Compound  Space group  System  Functional  Remark  Result
Zr3SiO8  I-42m  -  r2SCAN, an upper bound  -  polar well depth 0.0 meV atom⁻¹; polarization switching barrier 0.0 meV atom⁻¹
wurtzite-kesterite CZSiS  -  -  an optimally tuned hybrid (PBE-based, with a spin-orbit correction)  -  theoretical Eg,dir − Eg,fund (OT hybrid functional) 0.00 eV
olivine-type Mg2GeS4  -  -  r2SCAN meta-GGA  -  B0 58 GPa
Pt6ZnIn  P4/mmm  (113) facet  r2SCAN meta-GGA  -  work function φ 5.00 eV
Mg2PtGe2  C2/m  -  r2SCAN meta-GGA  -  magnetic moment 0.00 μB/atom
YPdAg  Cmcm  (130) facet, sites: 1  RPA, on RPBE's structures  -  ΔE_H* (RPA) -0.38 eV
NaAlTe2  I4/mcm  -  r2SCAN+rVV10  -  heat of formation -0.81 eV/atom
Hf3SiO8  P-43m  -  r2SCAN meta-GGA  -  theoretical Eg 4.81 eV
CoPt7N16  R-3  -  r2SCAN meta-GGA  -  magnetic moment 0.00 μB/atom
CuHg2BSe4  I-4  -  HSE06 hybrid DFT  -  theoretical Eg^dir 0.76 eV; ρ 7.30 g/cc; decomposition energy ΔEd (compound minus competing phases) 25 meV atom⁻¹
BiO2 (dibismuth tetroxide)  C2/c  -  r2SCAN meta-GGA  -  ρ 9.34 g/cc; decomposition energy ΔEd (compound minus competing phases) -1 meV atom⁻¹; crystal binding energy relative to isolated atoms 3.75 eV/atom
calcite-type indium(III) borate  -  -  r2SCAN+rVV10  -  heat of formation -2.34 eV/atom
Sc6NiTe2  P-62m  -  r2SCAN meta-GGA  -  ρ 4.97 g/cc; decomposition energy ΔEd (compound minus competing phases) -10 meV atom⁻¹; crystal binding energy relative to isolated atoms 4.45 eV/atom; total density of states (TDOS) at EF 1.08 per eV per atom
CaSnSe2  R-3m  -  r2SCAN+rVV10  -  average volume per atom 26.8 Å3/atom
KMgCl3  Pnma  -  r2SCAN+rVV10  -  average volume per atom 23.6 Å3/atom
Ti2CrB6  P6/mmm  -  r2SCAN meta-GGA  -  heat of formation -0.85 eV/atom
Fe5Co4Ge  C2/m  (201) surface  r2SCAN meta-GGA  -  surface formation energy 2.44 J/m2
Fe2P2O7 (iron(II) diphosphate)  P-1  -  HSE06 hybrid DFT  -  largest site-resolved magnetic moment 3.39 μ_B; saturation magnetic polarisation Js 0.00 T; lowest energy among non-FM spin configurations, referenced to FM -3 meV per magnetic atom
Hf5N2  C2/c  (510) facet  r2SCAN+rVV10  -  work function φ 4.11 eV
FeCo5Ge3  P63/mcm  -  r2SCAN meta-GGA  -  shear modulus G 57 GPa; Young's modulus (Y) 155 GPa
HfTe2 (hafnium(IV) telluride)  Fd-3m  (100) facet  r2SCAN meta-GGA  on (100), nearest to Hf  r2SCAN activation energy for H2 dissociation from the gas phase 1.361 eV
Ga2SiSe  I-42d  -  r2SCAN meta-GGA  -  heat of formation -0.31 eV/atom
BaAg6Sn2  P4/mmm  (001) facet  the study of adsorption in HSE06 (starting from r2SCAN+rVV10's structures)  -  H adsorption energy (HSE06) 0.33 eV
Sb16Se21S3  P-1  F_i  the study of a defect (r2SCAN+rVV10, against HSE06's band edges)  -  defect formation energy at mid-gap under the most favorable growth conditions 0.37 eV; ΔEf of the interstitial (EF at mid-gap, μ of the pure element) -2.74 eV